First-principles data

Calculations on oxygen vacancy near the a-HfO2/a-InGa3Zn2O8 interface (6.3 Å deep in a-InGa3Zn2O8, measured from interface 1) with r2SCAN (remark: one site in one model; shallow levels aren't counted; a nearby site is lower; a lower state of another sort isn't counted; a lower structure may be missing) yield a stable charge state at the VBM of amorphous InGa3Zn2O8 of 2 e and a stable charge state at the CBM of amorphous InGa3Zn2O8 of 0.00 e.

With TASK, we obtain for an O vacancy with added N near the interface of amorphous Al2O3 on amorphous InGa3Zn2O8 (0.8 Å into the amorphous InGa3Zn2O8 from interface 2) (remark: one site in one model; shallow levels aren't counted; includes a wider rearrangement of the stack) a stable charge state at the VBM of amorphous InGa3Zn2O8 of 4 e and a stable charge state at the CBM of amorphous InGa3Zn2O8 of -1 e.